DFT results

transition-state theory on r2SCAN+rVV10 gives bis(tert-butylimido)bis(dimethylamido)molybdenum adsorbed on methylated a-SiO2 representing SiOCH, with surface densities of 2.8 nm⁻² for Si-CH3 and 1.4 nm⁻² for OH (1.45 nm² cell, gas at 10 Pa) (remark: not checked against measurements; one patch of a glass that a learned potential made; the slab may have a lower form) a common logarithm of the fraction of sites occupied by the intact molecule at equilibrium at 250 °C, disregarding reactions of -6.7.